| formula | symmetry | case | theory | remark | result | experiment |
|---|---|---|---|---|---|---|
| Mg2CuAl | - | (0001) film, about 13 Å thick (on the ordered crystal's own axes), with Zn for the outermost Mg | GGA-PBEsol | - | computed E_gap 0.0 eV | - |
| K2YO6I | Fm-3m, no. 225 | - | MACE-MPA-0 (machine-learned potential) | without LO-TO splitting | highest-frequency Γ mode without LO–TO splitting 705 1/cm | - |
| CrIr5 | Cmmm | (010) surface, 5.7 Å film | GGA-PBEsol | - | computed E_gap 0.0 eV | - |
| diphosphorus trisulfide | P21/c, no. 14 | - | PBEsol+D3 | doubtful: it includes the strain energy of another functional's geometry | E_f -0.3 eV atom⁻¹ | P2S3 (phase not stated): formation enthalpy -80 kJ/mol |
| Sc9Ni3PtAu5 | Cm, no. 8 | long dopant–dopant distance | r2SCAN+rVV10 | - | density of states within about 0.4 eV of the Fermi energy 0.647 states/eV per atom; pair binding energy (negative = bound) -0.133 eV | - |
| Al3BP2As2 | Pmm2, no. 25 | neutral vacancy on the boron sublattice, supercell size: 72 atoms | DSH | - | computed maximum bandgap in the neighbourhood of the Fermi energy 0.987 eV; net spin magnetisation per cell 1 μ_B; largest on-site spin moment 0.164 μ_B | - |
| InAlCl6 | - | S substituting for Cl in a sheet, 1 in 24 | r²SCAN | doubtful | EA 6.3 eV | - |
| Hf2TaSe6 | R-3, no. 148 | nanosheet, 2L | v2-sregTM | - | density of states within about 0.2 eV of the Fermi energy 0.425 states/eV per atom | - |
| Zr2AgAl2 | P4/mbm, no. 127 | - | EAM (force field) | doubtful: it relaxed to a cell whose proportions differ from the given one's by over 8%; without LO-TO splitting | highest-frequency Γ mode without LO–TO splitting 328 1/cm | - |
| C49 zirconium disilicide(100) | - | film 9.2 angstroms in thickness | SCAN+rVV10 | - | vacuum work function 4.5 eV | ZrSi2 (Cmcm): work function 3.95 eV |
| potassium hexafluoroiridate(V) | R-3m, no. 166 | (11-20) slab, film 11.4 angstroms in thickness | HSE | - | avg. NN distance rNN 1.997 Å; slab thickness between the outermost nuclei 10.52 Å; shortest nearest-neighbor distance 1.847 Å | - |
| CsAlH2 | Cmcm | - | vdW-DF | - | direction-averaged hole mass mh (harmonic mean) 0.315 m_e | - |
| Ti2Pt2SSe7 | P3m1, no. 156 | substitutional tellurium on the selenium site (site 6 of 7), 1 of 21 replaced | MS-B86bl | - | density of states within about 0.4 eV of the Fermi energy 0.297 states/eV per atom | - |
| titanium monotelluride | Pnma, no. 62 | substitutional phosphorus on the tellurium site, 1 of 16 replaced | GGA-PBEsol | - | substitution energy E_sub -0.5 eV | - |
| Ge9S9AsSe8 | - | nanosheet, intermediate pair configuration | r²SCAN | doubtful: the cells may differ in a second way, such as a distortion that only some of them made, so their differences needn't come from the stated change | pair binding energy (negative = bound) -0.775 eV | - |
| Co2InSn2Pb | Cmmm, no. 65 | - | r2SCAN+rVV10 | - | atomic volume 18 Å^3/atom | - |